DFT results

Os2PrB2 (Fddd) by DFT-r2SCAN -> calculated density 11.86 g/cm³, formation energy with respect to competing phases -55 meV atom⁻¹, total density of states (TDOS) at EF 0.36 per eV per atom
RbAsN2 (I-42d) by DFT-r2SCAN -> calculated density 5.04 g/cm³, formation energy with respect to competing phases 370 meV atom⁻¹, E_coh per atom 3.22 eV atom⁻¹
cubic antiperovskite Mg3AsN by DFT-r2SCAN -> calculated density 3.60 g/cm³
ordered Sn2.5Si0.5O6P (P21) by r2SCAN+rVV10 -> calculated density 4.85 g/cm³, formation energy with respect to competing phases 42 meV atom⁻¹, E_coh per atom 5.20 eV atom⁻¹
SnKSiH (P3m1) by DFT-r2SCAN -> calculated density 3.20 g/cm³, formation energy with respect to competing phases 43 meV atom⁻¹, E_coh per atom 2.96 eV atom⁻¹
PtIrLi2 (P-6m2) by r2SCAN+rVV10 -> calculated density 12.57 g/cm³, formation energy with respect to competing phases 16 meV atom⁻¹, E_coh per atom 4.63 eV atom⁻¹, total density of states (TDOS) at EF 0.50 per eV per atom
Sr6Si2NH (R-3) by DFT-r2SCAN -> calculated density 3.66 g/cm³, formation energy with respect to competing phases 10 meV atom⁻¹, E_coh per atom 3.31 eV atom⁻¹
SbOI (P4/nmm) by r2SCAN+rVV10 -> calculated density 6.35 g/cm³, E_coh per atom 3.28 eV atom⁻¹